Computed values

Calculations on Ba2RuH6 (Fm-3m) with DFT-HSE06 yield a theoretical band gap of 3.2 eV.

Calculations on AsKNiO$_{4}$ (R$\bar{3}$) with r2SCAN+U yield a theoretical band gap of 3.8 eV.

Calculations on Cl$_{2}$HfN$_{2}$Ti (P2/c) with DD-r2SCANH with spin-orbit coupling yield a theoretical band gap of 2.6 eV.

With DFT-HSE06, we obtain for ILaS (R$\bar{3}$m) a theoretical band gap of 3.5 eV.